{"compound": "triclinic gallium niobate", "space_group": "P1", "system": "P1 chemical order, 65% hetero-pairs", "method": "revTPSS", "remark": "doubtful: it includes the strain energy of another functional's geometry", "energy relative to the C2/m order [meV/atom]": 70.55}
{"compound": "triclinic ClRuTe", "space_group": "P1", "method": "optB88-vdW", "remark": "doubtful: it includes the strain energy of another functional's geometry", "energy relative to the C2/m order [meV/atom]": -6.489}
{"compound": "rhombohedral ordered Sn0.25Ge0.75P", "space_group": "R-3m", "method": "vdW-DF2", "remark": "doubtful: it includes the strain energy of another functional's geometry", "energy relative to the C2/m order [meV/atom]": 5.015}
{"compound": "triclinic MoSe6V2", "space_group": "P1", "system": "Cm atomic arrangement", "method": "HSE06+D3(BJ)", "remark": "doubtful: it includes the strain energy of another functional's geometry", "energy relative to the C2/m order [meV/atom]": 11.96}
{"compound": "triclinic GeSc2Se4", "space_group": "P1", "system": "P1 chemical order, 50% hetero-pairs", "method": "PET-OMat-S (machine-learned potential)", "energy relative to the C2/m order [meV/atom]": 3.701}
{"compound": "trigonal BaSe3Y2", "space_group": "P-3m1", "system": "P3m1 chemical order, 33% hetero-pairs", "method": "DFT (LDA)", "remark": "doubtful: it includes the strain energy of another functional's geometry", "energy relative to the C2/m order [meV/atom]": 0.077}
{"compound": "triclinic S6SnTa2", "space_group": "P-1", "method": "HSE06+D3(BJ)", "remark": "doubtful: it includes the strain energy of another functional's geometry", "energy relative to the C2/m order [meV/atom]": 23.11}
{"compound": "triclinic IrNi2PtSc2", "space_group": "P-1", "method": "DFT-HSE06", "remark": "doubtful: it includes the strain energy of another functional's geometry", "energy relative to the C2/m order [meV/atom]": 0.692}
{"compound": "cubic BiIn2Se", "space_group": "Fd-3m", "method": "DFT-HSE06", "remark": "doubtful: it includes the strain energy of another functional's geometry", "energy relative to the C2/m order [meV/atom]": 49.43}
{"compound": "HfTa2AlC4", "space_group": "P1", "system": "P1 order with 58% unlike pairs", "method": "optB88-vdW", "remark": "doubtful: it includes the strain energy of another functional's geometry", "energy relative to the C2/m order [meV/atom]": 4.745}
{"compound": "triclinic S4Se2Sn2W", "space_group": "P1", "system": "P1 atomic arrangement", "method": "TM", "remark": "doubtful: it includes the strain energy of another functional's geometry", "energy relative to the C2/m order [meV/atom]": -74.76}
{"compound": "monoclinic SeTeZr", "space_group": "C2", "method": "DFT (LDA)", "remark": "doubtful: it includes the strain energy of another functional's geometry", "energy relative to the C2/m order [meV/atom]": 5.031}
{"compound": "triclinic FeNi2Pt3", "space_group": "P-1", "system": "P-1 atomic arrangement", "method": "DFT-HSE06", "remark": "doubtful: it includes the strain energy of another functional's geometry", "energy relative to the C2/m order [meV/atom]": -23.50}
{"compound": "VMoB3", "space_group": "Cmcm", "method": "HSE12s", "remark": "doubtful: it includes the strain energy of another functional's geometry", "energy relative to the C2/m order [meV/atom]": 38.03}
{"compound": "monoclinic ordered Au4AgIn0.5Ga0.5", "space_group": "C2/m", "system": "Immm atomic arrangement", "method": "PET-MAD-S 1.6 (machine-learned potential)", "energy relative to the C2/m order [meV/atom]": 0.396}
{"compound": "triclinic As2S2Sb4Se", "space_group": "P1", "system": "Cm atomic arrangement", "method": "PET-OMAD-S (machine-learned potential)", "energy relative to the C2/m order [meV/atom]": -6.190}
{"compound": "monoclinic NbV10W", "space_group": "P2/m", "method": "PET-MAD-S 1.6 (machine-learned potential)", "energy relative to the C2/m order [meV/atom]": -3.407}
{"compound": "triclinic ClISc", "space_group": "P1", "system": "Cm atomic arrangement", "method": "r²SCAN+D3(BJ)", "remark": "doubtful: it includes the strain energy of another functional's geometry", "energy relative to the C2/m order [meV/atom]": 3.125}
{"compound": "monoclinic PbSnTe2", "space_group": "P2/m", "method": "PET-OMAD-S (machine-learned potential)", "energy relative to the C2/m order [meV/atom]": 2.842}
{"compound": "triclinic SnTe4Y2", "space_group": "P1", "system": "P1 atomic arrangement", "method": "PBE0", "remark": "doubtful: it includes the strain energy of another functional's geometry", "energy relative to the C2/m order [meV/atom]": 1.357}
{"compound": "monoclinic ordered Sn0.5Ge0.5Se", "space_group": "C2", "method": "DFT-PBEsol", "energy relative to the C2/m order [meV/atom]": 1.415}
{"compound": "monoclinic Li2O3Ta", "space_group": "C2/m", "system": "Imm2 atomic arrangement", "method": "RPA@r²SCAN", "energy relative to the C2/m order [meV/atom]": 15.82}